Crystal, Symmetry, System, Method, Remark, Result
reaction Rh(acac)(cod)* → Rh(cyclo[CH2CH2CHCHCH2CHCHCH])(acac)* + H* on Rh(111) precovered with 5.1 H per nm², -, "1.57 nm² cell, acac: acetylacetonate, cod: 1,5-cyclooctadiene", r²SCAN+rVV10//rev-vdW-DF2, the same calculation in rev-vdW-DF2 missed its lab check on clean surfaces' barriers; the slab's lower magnetic state isn't used; it binds differently on the clean surface, "ΔE_a,app (covered − clean), with gas-phase reference states 0.22 eV"
gas-phase reaction Sn(dmamp)2 + NH3 → Sn(NH2)(dmamp) + Hdmamp, -, dmamp: 1-dimethylamino-2-methyl-2-propoxo, transition-state theory on ωB97M-V//PBE0-D3(BJ), not checked against measurements; the saddle lies below the separated products; the barrier from the reactants' complex may be much higher, "log10(k′/s⁻¹), with k′ the pseudo-first-order rate constant at 100 Pa co-reactant and 200 °C -4.3; log10(k′/s⁻¹), with k′ the pseudo-first-order rate constant at 100 Pa co-reactant and 300 °C -3.2; log10(k′/s⁻¹), with k′ the pseudo-first-order rate constant at 100 Pa co-reactant and 400 °C -2.3"
gaseous Ru(OAc), -, name: (acetato)ruthenium, ωB97X-D3(BJ), -, zero-point energy 1.386 eV; lowest harmonic frequency 47 cm⁻¹; highest harmonic frequency ω_max 3188 cm⁻¹
a-Al2O3 (7.2 F/nm²), -, "C atom (bonded to 3 H, and to Al of the surface) of intact adsorbed AlMe3, coverage 0.90 per nm²", r²SCAN ΔSCF on r²SCAN+rVV10 geometries, "its lab check passed, but had no case like this; one small patch, and a learned potential made the glass; the surface is metastable, as it has a lower form; partly dissociated, with a bond stretched by over 18%; at best metastable, as a reacted form is lower; a bond of the surface opens", "C 1s binding energy (referenced to the vacuum level of the adsorbate-free surface, calibrated to one measured line) 290.55 eV"
amorphous form of In2O3, -, "In atom (bonded to 7 O; to 6 O without the defect; 3.66 Å from the defect) at an O vacancy (charge 0; the missing O was bonded to 4 In; nearest metals In at 1.6 Å, In at 1.8 Å, In at 2.4 Å, In at 2.5 Å and In at 3.7 Å)", LAK on r²SCAN geometries, "such values missed their lab check, which had only other elements; a learned potential made the glass", ¹¹⁵In quadrupolar coupling constant C_Q -109 MHz
"wurtzite AlN with 25% La on the cation sublattice, the La atoms filling neighboring basal planes in turn", -, "stress-free, Al36La12N48 cell", r²SCAN+rVV10, -, effective coordination of La atoms 3.6; average bond distance of La to its bonded neighbors 2.250 Å; effective coordination of Al atoms 4.0; average bond distance of Al to its bonded neighbors 1.936 Å; effective coordination of N atoms 3.6; average bond distance of N to its bonded neighbors 1.974 Å
bare TiN(100), -, "surface Ti atom (bonded to 5 N, and to O of the adsorbate; 0.1 Å below the adsorbate-free surface's top heavy atom) beside intact adsorbed EtCOOH, coverage 0.86 per nm²", RPBE ΔSCF on r²SCAN+rVV10 geometries, "its lab check passed, but had no case like this; its calibration, in a metal, may not carry over; at best metastable, as a reacted form is lower", Ti 2p3/2 core-electron binding energy (CEBE) from E_F on a scale anchored to one measured line 454.91 eV
electron-attachment-induced cleavage of vapor-phase CHF2I into neutral CF2I and the atomic hydrogen anion, -, -, CCSD(T)//ωB97X-D3(BJ), not checked against measurements, 0 K thermochemical threshold energy 3.46 eV
"unsupported ultrathin film of alpha-phase Ga2O3 (corundum, R-3c) consisting of 10 cation layers parallel to (01-12)", -, "indexed on a 5.0 × 5.0 × 13.4 Å cell, bare", r²SCAN+rVV10, not checked against measurements; the k-mesh can miss a band edge, mean IE of the two faces 6.96 eV; electron affinity averaged over both surfaces 4.01 eV; theoretical band-gap energy (counting any surface states) 2.96 eV
bare molybdenum(110), -, "reaction Mo(PhEt)2 → C16H19Mo* + H* (by C-H scission; Mo(PhEt)2 = bis(ethylbenzene)molybdenum) at a full inhibitor layer of butanethiol (bound by BuSH → C4H9S* + ½ H2; 5.9 per nm²), less one molecule per cell,, 1.54 nm² cell, gas at 10 Pa", transition-state theory on optB88-vdW//r²SCAN+rVV10, not checked against measurements; a structure isn't fully relaxed; an unconfirmed saddle; with estimated vibrations, log10 of the reactive sticking probability at 250 °C -14.2
reaction ScCp2Cl* + Al* → ScCp2* + AlCl* on Al/Sc-terminated Al3Sc(111), -, -, rev-vdW-DF2, this method missed its lab check, reaction barrier referenced to the separately adsorbed reactants 0.42 eV
cluster of 3 W atoms on α-cristobalite SiO2(101) with 4.9 surface Cl per nm², -, lowest flat-lying form, r²SCAN+rVV10, -, "minimum intra-cluster W-W bond length 2.26 Å; shortest distance to a surface Cl atom 2.75 Å; q_B(cluster) 0.11 e; m_s of the cluster (Hirshfeld, net) 0.0 μB; cluster–substrate binding energy excluding the relaxation of the detached cluster (positive = bound) 0.76 eV"
indium monoarsenide (InAs), -, "Mg atom occupying an In lattice site (Mg_In), charge -1", r2SCAN meta-GGA, the host's gap nearly or wholly closes in this functional, direction-independent on-site spring constant k of magnesium 6.0 eV/Å²
β-trisilicon tetranitride, P63/m, "interstitial Rh atom (Rh_i), in its lowest form at each charge", HSE06 hybrid DFT, the supercell may bias an open shell's anisotropy; not checked against measurements, "rate of change of the formation energy with equibiaxial tensile strain in (001), charge +1, Fermi level at the top of the valence band -78 meV/%; first derivative of the defect formation energy with respect to tensile strain, [100] uniaxial stress, q = +1, Fermi level pinned at the top of the valence band -22 meV/%"
gaseous PtI3, -, name: platinum triiodide, ωB97M-V without VV10//ωB97X-D3(BJ), -, total dipole moment 0.63 D
diamond cubic Si, Fd-3m, "C on Si's site next to Zn on Si's site, charge 0, spin 1, about C3v symmetry, nucleus: Si with 4 Si at 2.35 to 2.37 Å, 3.86 Å from the atom with the most spin, mean of 6 alike", DD-PBE0 on HSE06 geometries, the isotropic part lacks core polarization, Si-29 contact hyperfine constant -6.07 MHz; silicon-29 dipolar hyperfine coupling constant (A∥ − A_iso)/2 -2.39 MHz